First-principles data

CdIn2GeAs4(1 0 0) surface (I-42m, no. 121), slab thickness = 9.0 Å | r2SCAN meta-GGA | ionization potential 5.1 eV
Hf4Bi7Sb (I-42m, no. 121) | r2SCAN+SOC | volume 27 Å³/atom
Nb3V (Fm-3m, no. 225) | DFT-LDA | density of states within about 0.4 eV of the Fermi level 1.541 states/eV per atom
MgPt2Ga(11-20) surface (P63/mmc, no. 194), slab thickness = 10.6 Å | DFT (PBEsol) | calculated band gap 0.0 eV
Nb2Ti3C5(1 0 0) surface (C2/m, no. 12), slab thickness = 13.3 Å | HISS | density of states within about 0.2 eV of the Fermi level 0.206 states/eV per atom
Hf4Zr3C2N5 (Cm, no. 8) | DFT (PBEsol) | density of states within about 0.4 eV of the Fermi level 0.273 states/eV per atom
Ti2GeO6 (C2/c) | MACE-MPA-0 (machine-learned potential) | volume 20 Å³/atom
LuSn2(0 0 1) surface (Cmcm, no. 63), slab thickness = 8.5 Å | r2SCAN meta-GGA | work function 4.0 eV
TiMo11(0 1 0) surface (Cmmm, no. 65), slab thickness = 19.9 Å | vdW-DF3-opt1 | work function 4.8 eV
Y4AsP2Se (P2/m, no. 10), S_Se, 1 of 4 replaced | r2SCAN+SOC (remark: doubtful: it includes the strain energy of another functional's geometry) | substitution energy -0.4 eV
In5N3As2 (R-3m, no. 166), P_N (site 1 of 2), 16.7% P doping | SG4 | density of states within about 0.4 eV of the Fermi level 0.290 states/eV per atom
CsNa2Bi (R-3m, no. 166), Ar_i^{0}, vs. pure elements, 32 atoms/cell | vdW-DF3-opt2 (remark: doubtful: it includes the strain energy of another functional's geometry) | formation energy 0.4 eV
Zr8NO3 (C2/m), neutral C interstitial, 36-atom cell, from the pure elements | DFT (PBEsol) | formation energy -1.3 eV
KBO2 (R-3c, no. 167), V_B^{0}, supercell size: 48 atoms | DFT (PBEsol) (remark: doubtful) | calculated widest gap near the Fermi level 2.512 eV
ScHf2Al9 (P4/mmm) | AM05 | density of states within about 0.4 eV of the Fermi level 0.378 states/eV per atom
La4YCu5 (P4/mmm, no. 123), K_La (14-fold site), 25% K doping | HSE06 hybrid DFT | density of states within about 0.4 eV of the Fermi level 0.740 states/eV per atom
rock-salt HfN (Fm-3m), Sb substituting for Hf, 1 in 27 | DFT (PBEsol) | density of states within about 0.4 eV of the Fermi level 0.284 states/eV per atom
Mg3PtPd2 (P4/mmm), (110) surface, 12.7 Å film | r2SCAN+SOC | calculated band gap 0.0 eV
La2Rh2Bi (P4/mbm) | DFT (PBEsol) | volume 23 Å³/atom
ZrTi2GeO8(0 1 0) surface (Cmm2, no. 35), slab thickness = 9.9 Å | HSE06 hybrid DFT | ionization potential 8.1 eV
Zr6CoSi2 (P31m, no. 157), O_i^{0}, vs. pure elements, 27 atoms/cell | DFT (PBEsol) | formation energy -3.8 eV
Ga3Al4N7 (Cm), Si substituting for Ga (site 3 of 3), 1 in 6 | r2SCAN+rVV10 | substitution energy 0.6 eV
Zn2SiO4(1 0 1) surface (I-42m, no. 121), slab thickness = 4.0 Å | DFT (PBEsol) | surface energy 0.7 J/m2
ordered Ba0.5Ca0.5AgZn (P-3m1, no. 164) | r2SCAN meta-GGA | calculated band gap 0.0 eV